crystal & space group & case & method & surface energy γ [J/m²] \\
\hline
Zn2Ge3O8(100) & C2/m & Zn termination above 4 O & r²SCAN & 0.6 \\
Bi3SbS6(10-1) & P2_1/m & S termination above Bi & r²SCAN+rVV10 & 0.3 \\
C10H18O4Sn2 & P-1 & (01-1) surface, ending in H over 2 H (out of 3 H), C, half a plane of H, Sn, HC, H (out of 3 H), C, H, 2 H and H & r²SCAN+rVV10 & 0.2 \\
Ni9O10 & P-1 & (1-10) surface, ending in O over Ni, O, Ni and O & r²SCAN+U & 1.3 \\
CeNiGe2(131) & Cmcm & Ni termination above Ge & r²SCAN & 1.1 \\
ZrNiAl(10-10) & P-62m & Zr termination above Ni & r²SCAN & 2.3 \\
AgHfO(PO4) & C2/c & (100) surface, ending in O over O and AgHfOP & r²SCAN & 0.7 \\